Calculated properties

compound	system	theory	remark	result
amorphous InGaZnO4 with a surface OH density of 6.9 nm⁻²	surface Zn atom (bonded to 5 O; 1.3 Å below the adsorbate-free surface's top heavy atom) beside the adsorbed product of the step O-H* + O-GaMe2* → (O)2GaMe* + CH4 (earlier: GaMe3 binds at O-H and loses Me as CH4), coverage 0.86 per nm²	r²SCAN+rVV10	one small patch, and a learned potential made the glass; the surface is metastable, as it has a lower form; the product may have lower forms	Zn-O bond length (min) 1.93 Å; longest Zn–O bond 2.25 Å
hydroxyl-terminated wurtzite ZnO(0001) with bridging OH at a surface density of 5.6 nm⁻²	surface Zn atom (bonded to 4 O, and to Cl of the adsorbate; 1.2 Å below the adsorbate-free surface's top heavy atom) beside reacted BCl3 (split into BCl (on O) and 2 × Cl (on Zn)), coverage 0.92 per nm²	r²SCAN+rVV10	the slab has an unscreened polarization field; other products may be lower	Zn-O bond length (min) 1.99 Å; longest Zn–O bond 2.10 Å; zinc–chlorine bond distance to the adsorbate 2.61 Å